Simulation summary

compound & space group & case & method & remark & conduction-band effective mass [m_0] \\
\hline
O3-type NaCoO$_2$ & - & - & LDA (VWN) & - & 1.11 \\
ScPdSb & F-43m & on the lattice of ScNiSb & DFT (LDA) & - & 0.77 \\
ZnCdSSe & Pm & uniaxial ε_[010] = +2%, ε$_⊥$ = 0 & DFT-PBE & - & 0.10 \\
Ba$_3$Ti$_2$O$_7$ & Fmm2 & - & DFT (r2SCAN) & - & 1.02 \\
Hg$_2$SO$_4$ & P2/c & (001)-plane biaxial strain: -3%, cell clamped out of plane & vdW-DF2 & - & 0.33 \\
In$_3$GaSe$_4$ & Cm & - & PBE+D3(BJ) & - & 0.07 \\
LaYSc$_2$O$_6$ & P$\bar{3}$m1 & +3% (10$\bar{1}$0) biaxial strain & DFT (LDA) & - & 0.95 \\
PbTiO$_3$ & P4mm & - & PBE+SOC & doubtful & 0.72 \\
InAlS3 & R3c & - & GLLB-SC & - & 0.22 \\
Rb$_2$Te & P6$_3$/mmc & under 4.5 GPa pressure & DFT (LDA) & - & 0.24 \\
Sc$_3$InAlN$_5$ & Cm & with the lattice vectors of Sc$_3$GaAlN$_5$ & DFT-PBEsol & - & 0.46 \\
Cd$_3$Zn$_3$S$_4$Se$_2$ & P3m1 & (0001)-plane biaxial strain: -3%, cell clamped out of plane & DFT-PBE & - & 0.12 \\